Task: estimate the r2SCAN result for Sn at the Σ5 (210)[001] symmetric tilt grain boundary in fcc Rh (substituting on the most open Rh site, one solute atom per 0.81 nm²) (remark: this method missed its lab check).
Answer: segregation energy from substitutional solution in bulk rhodium (negative when the solute is bound) -0.60 eV